DFT results

## Nb1 Ti1 V4 [F-43m, no. 216], neutral vanadium antisite on the Ti site, 24-atom supercell
DFT (r2SCAN) results
density of states within about 0.4 eV of the Fermi energy: 1.607 states/eV per atom

## F5 Pd1 Pt1 [C2/c, no. 15], Ir<sub>Pt</sub> defect, on 1 of 4 sublattice sites
DFT (r2SCAN) results
remark: doubtful: the cells may be in different spin or electronic states, so their differences needn't come from the stated change
density of states within about 0.4 eV of the Fermi energy: 0.204 states/eV per atom

## P1 Ru1 Sr1 [P4/nmm, no. 129], neutral Vac<sub>Sr</sub> defect, 24-atom supercell
r²SCAN+rVV10 results
density of states within about 0.4 eV of the Fermi energy: 0.516 states/eV per atom

## Co1 Ga5 Sr1 [P4/mmm, no. 123]
SOGGA11 results
density of states within about 0.4 eV of the Fermi energy: 0.442 states/eV per atom

## Ni3 Ru1 Y4 [P4/mmm, no. 123], neutral Vac<sub>Ni</sub> defect (site 1 of 2), 32-atom supercell
N12 results
density of states within about 0.4 eV of the Fermi energy: 0.609 states/eV per atom

## Rh4 Sb1 Zn3 [I4/mmm, no. 139], Pb<sub>Sb</sub> defect, on 1 of 4 sublattice sites
DFT (LDA) results
density of states within about 0.4 eV of the Fermi energy: 0.278 states/eV per atom

## Pt12 Ta1 Y3 [P4/mmm, no. 123], neutral Vac<sub>Y</sub> defect (site 2 of 2), 32-atom supercell
r²SCAN+D3(BJ)-ATM results
density of states within about 0.4 eV of the Fermi energy: 0.587 states/eV per atom

## B2 PtAl [Pm-3m]
DFT (PBEsol) results
density of states within about 0.4 eV of the Fermi energy: 0.336 states/eV per atom